We ran r²SCAN on orthorhombic protactinium manganese silicide PaMnSi in Pnma, #62 and found that its formation energy is -0.47 eV per atom.
We ran r²SCAN on La5Th3Ge6 in R3 and found that its bulk modulus is 64 GPa.
When tetragonal ordered Mg1.5Hg0.5Pt3Ga in P4/mmm, #123 is calculated with r²SCAN, the formation energy is -0.73 eV per atom.
When Sb2TeSe2 in P21/c is calculated with r²SCAN+rVV10, the magnetic moment is 0.00 μB per atom.
We ran r²SCAN on NiS in Cmcm and found that its magnetic moment is 0.00 μB per atom.
When monoclinic indium telluride In5Te in Cm, #8 is calculated with RPBE, the adsorption energy of O by RPBE is 0.37 eV, the adsorption energy of CO by RPBE is -0.03 eV and the adsorption energy of O less that of CO by RPBE is 0.39 eV.
We ran DD-r²SCANH with spin-orbit coupling on orthorhombic rubidium calcium cadmium fluoride Rb2CaCdF6 in Pmc21, #26 and found that its excess of the least direct gap over the band gap by DD-r2SCANH is 0.27 eV.
When L12 SnPt3 in Pm-3m, #221 is calculated with PBEsol, the shear modulus is 67 GPa and the Young's modulus is 183 GPa.
We ran r²SCAN+rVV10 on orthorhombic potassium palladium selenide K2PdSe2 in Cmc21, #36 and found that its volume is 27.3 Å³ per atom.
As measured, AgGaTe2 (I-42d) has a band gap of 1.35 eV (chalcopyrite). We ran HSE06 on tetragonal silver gallium ditelluride (AgGaTe2) in I-42d, #122 and found that its theoretical least direct gap is 1.23 eV.
When tetragonal tantalum molybdenum sulfide TaMoS in P4/nmm, #129 is calculated with r²SCAN, the magnetic moment is 0.00 μB per atom.
When orthorhombic Zr-Pt-In compound Zr5Pt2In4(110) in Pnma, #62 is calculated with r²SCAN, the work function is 3.96 eV.
We ran r²SCAN+U+rVV10 on monoclinic lithium vanadium oxide Li2V4O11 in C2/m, #12 and found that its magnetic moment is 0.00 μB per atom.
We ran r²SCAN+rVV10 on hexagonal Bi4Sn2Ti12KSb8 in P6/mmm, #191 and found that its magnetic moment is 0.00 μB per atom.
We ran r²SCAN on the (10-10) surface of SrBeGeO4 in P63 and found that its surface energy is 1.48 J/m².
We ran r²SCAN on Gd4V3O4Se5 in R-3m and found that its largest atomic moment is 6.86 μB, its magnetisation is 0.00 T and its lead of parallel spins over the best other order is -38 meV per magnetic atom.